[DFT (LDA)] monoclinic MnNiCl2I2 (No. 8), 2D sheet, 1L: largest on-site spin moment = 4.425 μ_B
[DFT (LDA)] monoclinic NiP2O6 (No. 15): largest on-site spin moment = 1.642 μ_B
[DFT-PBE] Ni3In (Pm-3m), neutral N interstitial, 32-atom cell: largest on-site spin moment = 0.038 μ_B
[DFT-PBE] rhombohedral AlBN2 (No. 160), carbon replacing nitrogen (site 4 of 4), 1 out of 16: largest on-site spin moment = 0.286 μ_B
[r2SCAN+D4] paradamite (HZn2AsO5), silicon replacing arsenic, 1 out of 4: largest on-site spin moment = 0.204 μ_B
[DFT-PBEsol] CuAl2O4 spinel: largest on-site spin moment = 0.636 μ_B
[DFT-PBE] tetragonal manganese niobium oxide (MnNbO4) (No. 119), (100) face, 3.9 Å thick film: largest on-site spin moment = 3.089 μ_B
[DFT (LDA)] tetragonal rutile SnO2, nitrogen replacing oxygen, doped with 25% nitrogen and biaxially strained by +3% in the (001) plane (remark: doubtful): largest on-site spin moment = 0.672 μ_B
[HSEsol] tetragonal SbVO4 (No. 119) (remark: not the ground state): largest on-site spin moment = 1.517 μ_B
[DFT-PBEsol] orthorhombic tantalum niobium oxide (Ta3NbO10) (No. 38), neutral tantalum vacancy defect (site 1 of 3), 28-site supercell (remark: doubtful): largest on-site spin moment = 0.941 μ_B
[revPBE] CrOBr, 2D sheet: largest on-site spin moment = 2.403 μ_B
[DFT (LDA)] monoclinic manganese platinum sulfide (MnPtS4) (No. 10), 2D sheet, thickness of 2 layers: largest on-site spin moment = 2.775 μ_B